DFT results

Compound; Symmetry; Case; Functional; Remark; Result
Al(C2H5)Cl2 on the Al/Ni-terminated (110) surface of NiAl; -; -; detailed balance with unit sticking on rev-vdW-DF2; this method missed its lab check on binding energies; "base-10 logarithm of the desorption rate constant in s⁻¹ at 200 °C 0.6; base-10 logarithm of the desorption rate constant in s⁻¹ at 300 °C 3.5; base-10 logarithm of the desorption rate constant in s⁻¹ at 400 °C 5.5"
hexafluoroacetylacetone (enol) adsorbed on bare monoclinic HfO2(-111); -; coverage 0.76 per nm², intact; HSE06-D3//r2SCAN+rVV10; "not checked against measurements; at best metastable, as a reacted form is lower in r2SCAN+rVV10"; ΔE_ads (negative means binding) -2.48 eV
2H-AlN; -; titanium dopant on an aluminum site, charge state q = 0, spin S = 1/2; PBEsol (partly with r2SCAN force constants) + T-matrix; "not checked against measurements; leaves out scattering by the defect's spin or reorientation; the force constants are rough; sensitive to a small gap between the defect's levels"; frequency of resonant phonon scattering 3.4 THz
alpha-quartz SiO2; -; interstitial gallium (Ga_i) diffusion, path: the lowest for long-range travel along one line, charge +3; DFT-PBEsol; not checked against measurements; E_mig 0.16 eV
4H-SiC; P6_3mc, No. 186; copper dopant on a silicon site, 4H polytype, charge +1, spin 1, on the hexagonal site of Si, about C1 symmetry, nucleus: Si with 4 C at 1.87 to 1.89 Å, 1.87 Å from the atom with the most spin; r2SCAN on HSE06 geometries; the isotropic part lacks core polarization; "isotropic part of the ²⁹Si hyperfine tensor 8.37 MHz; axial component b of the ²⁹Si hyperfine tensor (A∥ = a + 2b) -0.35 MHz"
the reaction SiF* + H* → HF* + Si* on Ir(111); -; -; rev-vdW-DF2; -; "F–Si distance in the transition state, breaking bond 2.03 Å; transition-state F–H distance for the bond being formed 1.09 Å; TS imaginary mode frequency with a frozen slab (absolute value) 596 1/cm; net Bader charge of the adsorbate at the transition state 1.12 e; ZPE correction to the forward barrier -0.07 eV"
bare RuAl(110); -; "Cl atom (in Cl4Mo; bonded to Mo, and to Al of the surface) of reacted MoCl5 (split into Cl4Mo (on Al and Ru) and Cl (on Al and Ru)), coverage 1.00 per nm²"; PBEsol ΔSCF on r2SCAN+rVV10 geometries; "not checked against measurements; other products may be lower"; Cl 2p3/2 XPS chemical shift referenced to Cl bonded to H in the free HCl molecule after addition of the adsorbate-free surface's work function -3.90 eV
(2×1)-reconstructed Si(100) carrying one F on every dimer atom; -; etch step (*Si)2(*SiF)SiF + F2(g) → (*Si)2SiF2 + *SiF2 (F2 breaking the Si-Si dimer bond), simulation cell with a 1.18 nm² cross-section parallel to the surface; RPBE//r2SCAN+rVV10; not checked against measurements; reaction energy referenced to the separated reactants -7.25 eV
bixbyite In2O3(111) with 3.4 bridging OH nm⁻², after Br substitution of 2.3 OH nm⁻²; -; simulation cell with a 1.78 nm² cross-section parallel to the surface; r2SCAN+rVV10; -; "Q_Bader (mean) of added Br bound to 2 In -0.62 e; mean Br-In bond length for added Br bonded to 2 In 2.827 Å"
gas-phase abstraction Pt(MeCp)(CH3)3 + OH → Pt(MeCp)(CH2)(CH3)2 + H2O; -; -; ωB97X-D3(BJ); -; "Hirshfeld partial charge on the Pt atom of the first product 0.49 e; length of the new oxygen–hydrogen bond in the second reaction product 0.96 Å; BO_Mayer(O–H) of the new bond in product 2 1.00; Hirshfeld (stockholder) charge on the second product's O atom -0.33 e"
TiN(111), with a full layer of O in the places of the next N, and H on one O in three; -; reaction OH* + Hacac → acac* + H2O (Hacac = acetylacetone (enol)), 0.93 nm² cell; r2SCAN+rVV10; "this method missed its lab check on barriers; a higher saddle may lie on the way"; "barrier height measured from the adsorbed state 2.98 eV; energy of the transition state with respect to the separated reactants 1.92 eV"
a Si dangling bond (backed by two Si and one O) near the interface of HfO2 on Si(001); -; 0.6 Å into the Si from interface 2, the lower (001) face of Si against HfO2; TASK; "one site in one model; shallow levels aren't counted"; "stable defect charge at EF − EV = 0, with EV that of Si 0.00 e; equilibrium charge state at EF = EC in Si -1 e"
regular Ga-O bond near the a-HfO2/a-InGa3Zn2O8 interface; -; 2.2 Å into the amorphous InGa3Zn2O8 from interface 1, total charge 0, reaction: Ga-O + H2 → Ga-H + H-O; HISS; "one path at one site in one model; the bonds that change differ from those named; not checked against measurements"; "activation barrier in the forward direction 1.39 eV; backward barrier 1.59 eV; energy difference between final and initial states, E_f − Ei -0.20 eV"
CaCuP; P63/mmc; r2SCAN structure; DFT-r2SCAN; "its Fermi surface is small, so slight doping could change this greatly; it has a gap, or nearly one, in some functional, so may be no metal"; ⟨vF⟩ 2.86 ×10⁵ m/s
perovskite-type BaTiO3 in which calcium replaces 3 of the barium atoms in 8 formula units; -; 1 SQS, SG Pmm2, stress = 0, pseudocubic a ≤ b ≤ c; PBEsol on r2SCAN+rVV10 geometries; not checked against measurements; "average a-axis dynamical effective charge of calcium 2.56 e; bb component of the Born effective charge tensor averaged over Ca sites 2.55 e; mean calcium Born dynamical charge along c 2.59 e; average a-axis dynamical effective charge of barium 2.71 e; bb component of the Born effective charge tensor averaged over Ba sites 2.73 e; mean barium Born dynamical charge along c 2.89 e"
an isolated pair of neutral Be and Cl atoms; -; lowest electronic state found, relative to the separate atoms; scalar-relativistic CCSD(T); not checked against measurements; "interaction energy ΔE_int at 0.3 Å 770.5 eV; interaction energy ΔE_int at 0.35 Å 541.6 eV; interaction energy ΔE_int at 0.4 Å 388.7 eV; interaction energy ΔE_int at 0.45 Å 285.0 eV; interaction energy ΔE_int at 0.5 Å 214.0 eV; interaction energy ΔE_int at 0.6 Å 129.5 eV"
w-Al0.750Sc0.250N with a 180° domain wall on (11-20); -; armchair IDB, one random alloy configuration, 240 sites; PBEsol on r2SCAN+rVV10 geometries; not checked against measurements; "domain-wall energy 230 mJ/m²; mean domain-wall motion barrier (rigid planar wall, one step) 178 mJ/m²"
dissociative electron ionisation of isolated CF3NO to CF3N⁺ + O + 2e⁻ (cation rearranged); -; parent molecule: trifluoronitrosomethane; B2GP-PLYP-D3(BJ)//ωB97X-D3(BJ); this method's mean absolute error is over its lab check's limit; thermochemical threshold at 0 K 16.15 eV
amorphous InGaZnO4 (a-InGaZnO4); -; "Zn atom (bonded to 4 O; 2.28 Å from the defect) at interstitial H (charge -1; as a hydroxyl; nearest metals Zn at 2.3 Å, Ga at 2.3 Å, In at 2.6 Å, Ga at 2.7 Å and Ga at 3.2 Å)"; LAK on r2SCAN geometries; "such values missed their lab check; a learned potential made the glass; it may ionize in a larger cell; metals trap two of the electrons, and in HSE06 such forms are almost never as stable as charge +1; includes a lasting rearrangement of the glass"; ⁶⁷Zn quadrupole coupling C_Q (eQV_zz/h) -27.5 MHz
reaction Ti(CH3CH(CH3)O)2* + H* → Ti(CH3CH(CH3)O)* + CH3CH(CH3)OH* on Si-terminated C49-TiSi2(021) (axes a < c < b); -; -; harmonic transition-state theory on r2SCAN+rVV10//rev-vdW-DF2; "the same calculation in rev-vdW-DF2 missed its lab check on barriers; only an estimate, as no saddle converged"; log10(k_rev/s⁻¹) at 300 °C, per site at unit coverages 9.2
gaseous GaMe2(O2CH); -; name: (formato)dimethylgallium; binary-encounter-Bethe (BEB) theory on Hartree-Fock orbitals with an ωB97M-V threshold; not checked against measurements; "total electron-impact ionization cross section at 100 eV 12.7 Å²; total electron-impact ionization cross section at 200 eV 10.6 Å²; total electron-impact ionization cross section at 500 eV 6.60 Å²; total electron-impact ionization cross section at 1000 eV 4.14 Å²"
the gas-phase dissociation CBr2I2 → CBrI2 + Br; -; -; r2SCAN-D4//ωB97X-D3(BJ); not checked against measurements; BDE at 0 K 2.02 eV
an isolated pair of neutral O and Pb atoms; -; lowest electronic state found, relative to the separate atoms; scalar-relativistic ωB97M-V; not checked against measurements; "interaction energy ΔE_int at 0.5 Å 1042.1 eV; interaction energy ΔE_int at 0.6 Å 582.4 eV; interaction energy ΔE_int at 0.7 Å 339.5 eV; interaction energy ΔE_int at 0.8 Å 205.0 eV"
BuPO3H2 adsorbed on bare RuO2(110); -; coverage 0.85 per nm², reacted: split into C4H10PO3 (on Ru) and H (on O), 1 O-H bond opened; r2SCAN+rVV10; "this method missed its lab check; the slab's magnetism is unchecked; the slab's magnetism is probably much exaggerated; other products may be lower"; reactive adsorption energy E_ads vs. gas-phase adsorbate (more negative = stronger binding) -3.95 eV